When Ti on In's site next to interstitial O in bixbyite In2O3 (space group Ia-3) (charge 0, spin 1/2, on the In site with 6 O at a mean 2.19 Å, about C1 symmetry, nucleus: In with 6 O at 2.13 to 2.21 Å, 2.15 Å from the atom with the most spin) is calculated with HSE06 (remark: this charge is never the stable one; the isotropic part lacks core polarization), the Fermi contact hyperfine parameter a of ¹¹⁵In is -49.7 MHz and the anisotropic ¹¹⁵In hyperfine interaction constant b (A∥ = a + 2b) is -1.50 MHz.